When the Sr-Au-In compound SrAu2In (P6_3/mmc, #194) is calculated with MACE-MPA-0 (machine-learned potential), the frequency of the lowest Γ-point optical mode (negative values denote imaginary frequencies) is 39.40 cm-1.
When ordered Sr1.5Ca0.5Zn (P4mm, #99) is calculated with MACE-MPA-0 (machine-learned potential), the frequency of the lowest Γ-point optical mode (negative values denote imaginary frequencies) is 39.46 cm-1.
When Cu2HgSiSe2Te2 (Fmm2, #42) is calculated with PET-OMat-S (machine-learned potential), the frequency of the lowest Γ-point optical mode (negative values denote imaginary frequencies) is 26.37 cm-1.
We ran PET-OMat-S (machine-learned potential) on the Mn-Al compound Mn4Al3 (I4/mmm, #139) and found that its frequency of the lowest Γ-point optical mode (negative values denote imaginary frequencies) is 133.8 cm-1.
When CaRhGeSi2 (I4mm, #107) is calculated with PET-OMAD-S (machine-learned potential), the frequency of the lowest Γ-point optical mode (negative values denote imaginary frequencies) is 105.2 cm-1.
When the Co-Pd-Ni compound Co4Pd2Ni (R3m, #160) is calculated with EAM (force field), the frequency of the lowest Γ-point optical mode (negative values denote imaginary frequencies) is 51.26 cm-1.
When tantalum chromium sulfide (Ta2CrS6) (C2/m, #12) is calculated with rVV10, the frequency of the lowest Γ-point optical mode (negative values denote imaginary frequencies) is 56.77 cm-1.
We ran GGA-PBEsol on RhCoZnAl (F-43m) and found that its frequency of the lowest Γ-point optical mode (negative values denote imaginary frequencies) is 210.5 cm-1.
We ran Stillinger-Weber (force field) on Zn3Se2Te (Cc, #9) and found that its frequency of the lowest Γ-point optical mode (negative values denote imaginary frequencies) is 78.08 cm-1.
When the Co-Pt-Cu compound Co2Pt2Cu (Imm2, #44) is calculated with GGA-PBEsol, the frequency of the lowest Γ-point optical mode (negative values denote imaginary frequencies) is 67.79 cm-1.
When cobalt platinum germanide (CoPtGe4) (R-3m, #166) is calculated with PET-OMat-S (machine-learned potential), the frequency of the lowest Γ-point optical mode (negative values denote imaginary frequencies) is 63.30 cm-1.
When Ba2PoMnO6 (Fm-3m, #225) is calculated with GGA-PBEsol (remark: not the ground state), the frequency of the lowest Γ-point optical mode (negative values denote imaginary frequencies) is 80.97 cm-1.
We ran GGA-PBEsol on the Ti-Nb-Ru-Al compound Ti2NbRu6Al3 (P-3m1, #164) and found that its frequency of the lowest Γ-point optical mode (negative values denote imaginary frequencies) is 103.0 cm-1.
When V4In2CN (P-3m1, #164) is calculated with r2SCAN meta-GGA, the frequency of the lowest Γ-point optical mode (negative values denote imaginary frequencies) is 68.81 cm-1.
When Pb4SnS3Se2 (Imm2, #44) is calculated with SevenNet-l3i5 (machine-learned potential), the frequency of the lowest Γ-point optical mode (negative values denote imaginary frequencies) is -113.1 cm-1.
When the La-Ir-Ni-Sn compound La3IrNi2Sn3 (P-62m, #189) is calculated with MACE-MPA-0 (machine-learned potential), the frequency of the lowest Γ-point optical mode (negative values denote imaginary frequencies) is 71.07 cm-1.